Within r2SCAN, with a whole hole, NaBa2SrTi2Ta2O12 (P-4m2) (element: O, hole: whole) is found to have a first inflection point of the O K-edge with a full core hole of 530.7 eV, an energy of the first absorption maximum at the oxygen K edge in the full-core-hole (FCH) approximation of 532.2 eV, a cross-section σ at the first oxygen K-edge NEXAFS peak with a full 1s hole of 0.742 Mb and a position of the oxygen K-edge absorption maximum in the full core-hole (FCH) approximation of 536.9 eV.
alpha-quartz-type AlPO4 (element: O, hole: whole) was studied in r2SCAN, with a whole hole, where its first inflection point of the O K-edge with a full core hole equals 537.3 eV, its energy of the first absorption maximum at the oxygen K edge in the full-core-hole (FCH) approximation equals 537.9 eV, its cross-section σ at the first oxygen K-edge NEXAFS peak with a full 1s hole equals 2.235 Mb and its position of the oxygen K-edge absorption maximum in the full core-hole (FCH) approximation equals 537.9 eV.
Within r2SCAN, with a whole hole, Li5Cu(PO4)2 (No. 11) (element: O, hole: whole) is found to have a first inflection point of the O K-edge with a full core hole of 534.6 eV, an energy of the first absorption maximum at the oxygen K edge in the full-core-hole (FCH) approximation of 536.8 eV, a cross-section σ at the first oxygen K-edge NEXAFS peak with a full 1s hole of 1.887 Mb and a position of the oxygen K-edge absorption maximum in the full core-hole (FCH) approximation of 536.8 eV.